Formula; Symmetry; Case; Functional; Lowest zone-center optical phonon frequency (negative if imaginary) [1/cm]
HfZr2Ge2; P3m1; -; MACE-MPA-0 (machine-learned potential); -44.03
Cu2Bi2O2SSe; #99; -; MACE-MPA-0+D3(BJ) (machine-learned potential); 54.33
C10H8Br2Fe; P21; at 1 GPa; HSE06+D3(BJ); 33.56
ZnCuAg3; #8; -; PET-MAD-S 1.6 (machine-learned potential); 64.57